Simulation summary

interstitial H in amorphous In-Sn oxide (In:Sn = 5:1), 155-atom sample no. 1
functional: HISS
remark: a learned potential made the glass; not checked against measurements
transition level below conduction band (+1/-1, between each charge's most stable site, counting only the hydride at -1): -1.12 eV
transition level below conduction band (+1/-1, between each charge's most stable site): -0.93 eV

trigonal Te (P3121), interstitial Ta
functional: DD-RSH-CAM
remark: an unsure finite-size correction; a lower state may be missing; spin-orbit coupling matters here, and is left out; less sure for a partly filled d or f shell; a charge may not be stable; this method missed its lab check
transition level below conduction band (0/-1): 0.03 eV

V_O defect in amorphous In-Hf oxide, In/Hf = 5/1, O site coordinated to 4 In, mean of 6 sites
functional: HSE06
remark: a learned potential made the glass; not checked against measurements; the RPA puts such levels lower in energy; leaves out sites that trap nothing; some of its traps are shallow in r2SCAN, and may ionise in a larger cell
transition level below conduction band (+2/0): -0.44 eV
transition level below conduction band (+2/0, after any downhill hop at each charge): -0.55 eV
transition level below conduction band (+2/0, with both charges kept at one site): 0.20 eV

hexagonal La2O3 (P-3m1), Zn_i
functional: DD-RSH-CAM
remark: r2SCAN misplaces the host's 4f levels; a lower state may be missing; the host's gap may be too wide; this method missed its lab check
transition level below conduction band (0/-1): 1.29 eV
transition level below conduction band (-1/-3): 0.85 eV